{"compound": "gaseous Pd(mmp)2", "system": "mmp: 1-methoxy-2-methyl-2-propoxo", "method": "PBE0-D3(BJ)", "shortest Pd-O bond length (center to ligand) [Å]": 1.971, "longest Pd-O bond length, centre to ligand [Å]": 2.042, "q_IAO of the central Pd [e]": 0.83, "Bader charge of the central Pd atom [e]": 0.93}
{"compound": "gaseous PdO2", "system": "name: palladium dioxide", "method": "ωB97X-D3(BJ)", "remark": "a ground state's spin is unsure", "shortest center-to-ligand Pd-O distance [Å]": 1.771, "largest Pd–O separation between centre and ligand [Å]": 1.846, "O–Pd–O angle [°]": 180}